Simulation summary

Q: What does DFT-r2SCAN give for CoIr5W2 (No. 38)?
A: The volume is 14.1 Å³ per atom.